Computed values

Crystal & Space group & System & Theory & Remark & Result \\
\hline
GeMg₂Se₄ & I4̄2m, tetragonal & (101) face, d_slab = 15.7 Å & GGA-PBEsol & - & E_vac − E_CBM 4.5 eV \\
YZrSb & I4/mmm & - & r²SCAN & - & near-Fermi-level density of states (DOS, window half-width ≈ 0.4 eV) 0.911 states/eV per atom \\
MgBe2P2 & P-3m1 & - & r²SCAN-L & - & theoretical minimum direct band gap 3.035 eV \\
Sr4Zn4Bi3AsF4 & I4mm & - & HSE & - & theoretical density 6.496 g/cc; mean nearest-neighbor separation 2.597 Å; lattice constant a 6.106 Å; lattice parameter c 19.06 Å; mean separation ⟨d⟩ between bismuth and its 4 closest neighbors 2.805 Å; mean separation ⟨d⟩ between arsenic and its 4 closest neighbors 2.593 Å \\
AlSb & Cm & (010) surface, 6.4 Å film & WC & doubtful: it includes the strain energy of another functional's geometry & surface energy 0.5 J/m^2 \\
BaHInSn & P3m1, trigonal & gallium substitutional on indium, x_Ga = 25% & DSH & - & theoretical width of the largest electronic gap close to EF 0.748 eV; theoretical energy gap between occupied and unoccupied states 0.748 eV \\
O₆Sr₂TaTi & Fm3̄m, cubic & rubidium substitutional on strontium, 1 of 8 replaced & HSE & - & near-Fermi-level density of states (DOS, window half-width ≈ 0.4 eV) 0.162 states/eV per atom \\
AsBiHf₄P₂ & P6̄m2, hexagonal & (112̄0) face, d_slab = 9.3 Å & HSE & - & work function Φ 4.0 eV \\
lead iodide & P3m1, trigonal & atomically thin sheet, N = 2 layers & HSE12 & - & E_vac − E_VBM 7.0 eV \\
CIn₂Y₆ & Fm3̄m, cubic & (111) face, d_slab = 22.4 Å & HISS & doubtful: it includes the strain energy of another functional's geometry & surface energy 1.0 J/m^2 \\
Re₂Te₁₂Zr₁₃ & I4, tetragonal & middle pair & r²SCAN & - & d_min(Re–Re) 4.516 Å \\
Cd₄S₄TeZn & Imm2, orthorhombic & - & DFT-LDA & - & theoretical width of the largest electronic gap close to EF 0.315 eV; theoretical energy gap between occupied and unoccupied states 0.315 eV \\
SeSn₃Te₂ & P3̄m1, trigonal & antimony substitutional on selenium, 1 of 4 replaced & r²SCAN & - & lattice constant a 4.415 Å; lattice parameter c 10.87 Å; mean dopant–neighbour distance over the 6 closest atoms 3.055 Å; volume change per atom 0.303 % \\
neodymium oxysulfide & P3̄m1, trigonal & (112̄0) face, d_slab = 3.9 Å & r²SCAN & doubtful: the reference from which the result counts may be unsound & surface energy 0.6 J/m^2 \\
Al₂Ga₃Y & P3̄m1, trigonal & (101̄0) face, d_slab = 7.8 Å & HSE & - & theoretical band gap 0.0 eV \\
BiO₂Sc₂ & I4/mmm, tetragonal & (101) face, d_slab = 7.0 Å & DFT-LDA & doubtful: it includes the strain energy of another functional's geometry & surface energy 1.1 J/m^2 \\
MoSi2-type PdTi₂ & - & - & HSE12s & - & near-Fermi-level density of states (DOS, window half-width ≈ 0.4 eV) 0.540 states/eV per atom \\
In2AlAs2Sb & I-4m2 & (100) surface, 6.5 Å film & SCAN+rVV10 & doubtful: it includes the strain energy of another functional's geometry & surface energy 0.7 J/m^2 \\
Rb₄SeTe & R3̄m, rhombohedral & - & HLE17 & - & theoretical band gap 2.8 eV \\
Cu₂Ga₂S₃Te & C2, monoclinic & antimony substitutional on sulfur (site 1 of 2), 1 of 12 replaced & r²SCAN & - & lattice constant a 12.35 Å; lattice parameter b 5.491 Å; lattice parameter c 5.533 Å; mean dopant–neighbour distance over the 4 closest atoms 2.540 Å; volume change per atom 2.364 % \\
CaMg5As4 & P-3m1 & (11-20) surface, 6.4 Å film & HISS & - & theoretical band gap 1.5 eV \\
Au₂CsP & Cmcm, orthorhombic & - & MACE-MPA-0+D3(BJ) (machine-learned potential) & - & G_VRH 9.60 GPa; Young's modulus (Voigt–Reuss–Hill average) 25.86 GPa; Hill-averaged Poisson ratio 0.347; polycrystalline longitudinal elastic wave velocity vl 2.360 km/s; speed of sound (shear waves, polycrystal) 1.142 km/s; Debye temperature from elastic wave velocities 121.0 K \\
RbCl2 & I4/mmm & (100) surface, 9.0 Å film & HSE & - & E_vac − E_VBM 6.7 eV \\
Nb₂S₈SnZr & P3m1, trigonal & copper substitutional on tin, 1 of 4 replaced & r²SCAN+D3(BJ) & - & lattice constant a 3.504 Å; lattice parameter c 23.33 Å; mean dopant–neighbour distance over the 6 closest atoms 2.405 Å; volume change per atom -1.863 % \\
MnNSiY & - & (100)-cut slab, around 7 Å in thickness, indices relative to the ordered structure's axes, outermost Mn exchanged for Fe & r²SCAN & - & near-Fermi-level density of states (DOS, window half-width ≈ 0.2 eV) 0.372 states/eV per atom; spin polarization ratio near the Fermi energy -25.90 %; maximum local spin moment 2.214 Bohr magnetons \\
Ge₄Ni₄Pt₃ & P3m1, trigonal & iron substitutional on platinum (14-fold site), 1 of 9 replaced & GGA-PBEsol & doubtful & ΔE_sub 0.5 eV \\
NbSiSb & P4/nmm & (100) surface, 3.6 Å film & HSE & doubtful: it includes the strain energy of another functional's geometry & surface energy 1.8 J/m^2 \\
Li₂LuS₄Y & I4̄m2, tetragonal & - & HSE & - & mean atomic volume 20 A^3/atom \\
Mo3PbO8 & Immm & - & GGA-PBEsol & doubtful: the cell and its end members may not have kept one structure & alloy formation enthalpy from the P42/mnm parent compounds PbO₂ and MoO₂ -114.9 meV/atom \\
In₂Ni₃ & P6₃/mmc, hexagonal & (101̄1) face, d_slab = 8.5 Å & vdW-DF3-opt1 & - & work function Φ 4.6 eV \\
In4NP3 & R3m & Pb substituting for In (site 6 of 8), 12.5% Pb & r²SCAN & - & lattice constant a 4.044 Å; lattice parameter c 80.25 Å; volume change per atom 2.537 % \\
As₆In₈PSb & Fmm2, orthorhombic & neutral phosphorus-on-indium antisite (next to 4 As), simulation box of 32 atoms & r²SCAN+D3(BJ)-ATM & - & M_tot per cell 0.000 Bohr magnetons; maximum local spin moment 0.000 Bohr magnetons \\